Calculated properties

| crystal | symmetry | case | method | remark | result | experimental value |
|---|---|---|---|---|---|---|
| NbVO5 | Pmn2_1 | +0.8% (001) biaxial strain | PBEsol | - | energy relative to the unstrained cell 0.879 meV/atom; mean in-plane stress, positive in tension 1.334 GPa | - |
| B2PAs | I-42d | [110] axis strained uniaxially by -1.5% | PBEsol | without LO-TO splitting | top optical phonon 800 cm-1 | - |
| BaPb3S4 | Cmmm | [010] axis strained uniaxially by -0.8% | HSE06 | - | calculated smallest direct gap 1.328 eV | - |
| Cd6S5Se | C222 | - | PBEsol | - | mean electron mass 0.10 m_e | - |
| Ga2B3As3Sb2 | Imm2 | at 16 GPa | PET-MAD-S 1.6 (machine-learned potential) | - | lowest optical phonon at the zone centre (negative if imaginary) 40.25 cm⁻¹ | - |
| MgWSe4 | C2/c | - | vdW-DF-cx | - | calculated band gap 0.2 eV | - |
| Mg3ZnTe4 | P-43m | - | PBEsol | - | static permittivity 9 | - |
| Ga3AlPAs3 | R3m | at 6 GPa | PBEsol | - | lowest optical phonon at the zone centre (negative if imaginary) 46.54 cm⁻¹ | - |
| lanthanum yttrium oxide | P3m1 | 1/1 superlattice | BEEF-vdW | - | volume 15 Å³/atom | - |
| Tl2Ga2S3Te | P3m1 | - | r2SCAN+D3(BJ) | without LO-TO splitting | top optical phonon 278 cm-1 | - |
| Ba4Zr3O10 | I4/mmm | - | WC | - | volume 16 Å³/atom | - |
| Li2LaBiSe2S2 | P2/m | - | PET-MAD-S 1.6+D3(BJ) (machine-learned potential) | - | energy of formation -1.5 eV/atom | - |
| MgAg2SiSe4 | I-42m | - | r2SCAN | - | energy of formation -0.6 eV/atom | - |
| TaSi3C4 | R3m | - | HSE06 | doubtful: it includes the strain energy of another functional's geometry | energy of formation -0.1 eV/atom | - |
| Fe4Pd5 | I4/mmm | - | HSE06 | doubtful: it relaxed to a cell whose proportions differ from the given one's by over 8% | volume 14 Å³/atom | - |
| ω-Zr | P6/mmm | - | r2SCAN | - | lowest optical phonon at the zone centre (negative if imaginary) 89.39 cm⁻¹; resistivity from phonons at 300 K (in the basal plane) 43.13 μΩ cm; electron-phonon coupling constant λ 0.576; electrons' mean free path at 300 K 3.630 nm | Zr (hcp, P63/mmc): resistivity = 40 μΩ cm (293 K), electron–phonon coupling constant = 0.41 (by McMillan's formula, Coulomb pseudopotential taken as 0.13) |